Q: What does r²SCAN+rVV10 give for NbSi5C6 in P3m1?
A: The average DOS within approximately ±0.4 eV of the Fermi level is 0.212 states/eV per atom.